{"compound": "V4GaC2", "space_group": "Cmcm", "method": "r2SCAN meta-GGA", "electronic density of states near the Fermi level (within about 0.4 eV) [states/eV per atom]": 0.599}
{"compound": "Ir3Si", "space_group": "I4/mcm, #140", "system": "(101) surface, 10.9 Å thick", "method": "HSE06 hybrid DFT", "theoretical energy gap [eV]": 0.00}
{"compound": "Hg2Zn3Te5", "space_group": "I-4m2, #119", "system": "(100) surface, 8.8 Å thick", "method": "DFT (PBEsol)", "VBM depth below vacuum [eV]": 4.94}
{"compound": "TaNbW4", "space_group": "P-3m1, #164", "method": "DFT (PBEsol)", "E_f [eV per atom]": -0.08}
{"compound": "Mg6TiO8", "space_group": "Fm-3m, #225", "system": "substitutional Sb impurity at the Mg site, 1-in-24 replacement", "method": "r2SCAN+rVV10", "maximum site-projected spin moment [μB]": 0.292}
{"compound": "Ba2BiAs5", "space_group": "Cm", "method": "HSE06 hybrid DFT", "electronic density of states near the Fermi level (within about 0.4 eV) [states/eV per atom]": 0.056}
{"compound": "Hf5Ir3", "space_group": "P6_3/mcm, #193", "method": "DFT (PBEsol)", "electronic density of states near the Fermi level (within about 0.4 eV) [states/eV per atom]": 0.846}
{"compound": "MnPt8", "space_group": "I4/mmm, #139", "method": "BEEF-vdW", "remark": "doubtful: it includes the strain energy of another functional's geometry", "E_f [eV per atom]": -0.13}